DFT results

crystal  symmetry  case  functional  remark  result
hydroxyl-terminated beta-Ga2O3 (010) surface carrying 5.8 OH/nm² at terminal sites and 5.8 OH/nm² at bridging sites  -  Cl atom (in Cl3Hf; bonded to Hf; one of 2 alike) of the adsorbed product of the step O-H* + HfCl4 → O-HfCl3* + HCl, adsorbed at a surface density of 0.73 × 10¹⁴ per cm²  PBEsol ΔSCF on r2SCAN+rVV10 geometries  not checked against measurements; the product may have lower forms  core-level Cl 2p3/2 binding-energy shift (relative to Cl bonded to Hf in gaseous HfCl4) -2.39 eV
rhodium interstitial in amorphous Pd80Si20  -  initially placed in the largest voids and relaxed, averaged over sites  r²SCAN  this method missed its lab check; a learned potential made the glass; single hops understate the barrier to diffusion  barrier of the easiest single hop 0.95 eV
gaseous CH3CH2CH(CH3)NC(CH3)CH2CH3  -  -  ωB97M-V//ωB97X-D3(BJ)  not checked against measurements  adiabatic ionization energy 7.98 eV
CH3OH/Mo(321)  -  -  RPBE//rev-vdW-DF2  the same calculation in rev-vdW-DF2 missed its lab check on binding energies  harmonic free energy of adsorption at 10 Pa (200 °C) 0.74 eV; harmonic free energy of adsorption at 10 Pa (300 °C) 0.98 eV; harmonic free energy of adsorption at 10 Pa (400 °C) 1.21 eV
silicon  Fd-3m, cubic  ordered alloy with Mg substituting for 1 of 16 Si atoms, Si15Mg (F-43m), uncharged cell, pure shear stress on (111) along [11-2], other stresses zero  r²SCAN  -  strain energy (at 1.4% shear strain) 0.4 meV/atom; strain energy (at 3.5% shear strain) 2.5 meV/atom; strain energy (at 7% shear strain) 9.9 meV/atom; strain energy (at 10.5% shear strain) 22.6 meV/atom; strain energy (at 14% shear strain) 40.1 meV/atom; strain energy (at 17.5% shear strain) 61.7 meV/atom
gaseous SbH2  -  name: antimony dihydride  B2GP-PLYP-D3(BJ)//ωB97X-D3(BJ)  not checked against measurements  vertical ionization energy 8.60 eV; adiabatic ionization energy 8.61 eV; vertical electron affinity 1.22 eV; adiabatic electron affinity 1.25 eV; anion vertical detachment energy 1.23 eV
adsorbate-free Ru (0001) facet  -  Cl atom (in Cl2Si; bonded to Si, and to Ru of the surface) of reacted SiHCl3 (split into Cl2Si (on Ru), H (on Ru) and Cl (on Ru)), adsorbed at a surface density of 0.99 × 10¹⁴ per cm²  RPBE ΔSCF on r2SCAN+rVV10 geometries  not checked against measurements; other products may be lower  core-level Cl 2p3/2 binding-energy shift (relative to Cl bonded to Si in gaseous SiHCl3, after adding the adsorbate-free surface's work function) -2.84 eV
molybdenum disilicide  I4/mmm, tetragonal  point defect Ta_Mo  r2SCAN + defect scattering theory  not checked against measurements; only the initial slope, as a whole at.% may add far less; may not be converged with the cell's size  residual resistivity in the dilute limit (averaged over directions) 27.3 μΩ cm per at.%; residual resistivity in the dilute limit (along a) 35.7 μΩ cm per at.%; residual resistivity in the dilute limit (along c) 10.4 μΩ cm per at.%
reactant complex for HfCl4 + Si(NH2)4 → Hf(NHSi(NH2)3)Cl3 + HCl in the gas phase  -  singlet; second reactant: a molecular model of an amino group; surface modeled: silicon nitride  PW6B95-D3(BJ)//ωB97X-D3(BJ)  not checked against measurements  enthalpy at 298 K relative to the separated reactants -158.0 kJ/mol
amorphous InGaZnO_x (In/Ga/Zn molar ratio 2/1/1)  -  Ga atom (bonded to 5 O at 1.86 to 2.08 Å), melt-quench model no. 1, without defects  r²SCAN  such values missed their lab check; a learned potential made the glass  quadrupole coupling C_Q of ⁷¹Ga 13.1 MHz; field-gradient asymmetry η 0.63
wurtzite gallium nitride  P63mc, hexagonal  point defect Ti_i, overall spin moment 1 μB when the defect charge is +3, 2 μB when it is +2  DD-r2SCAN  -  mass-weighted displacement ΔQ between the charge states (+3/+2) 7.29 amu^½ Å; largest displacement of an atom between the charge states (+3/+2) 0.73 Å
O atom transfer from adsorbed MoOCl to the Si-terminated Mo3Si(110) surface, leaving MoCl*  -  -  RPBE//rev-vdW-DF2  no saddle was found on the path  energy of the proposed path's top above the adsorbed reactant 0.85 eV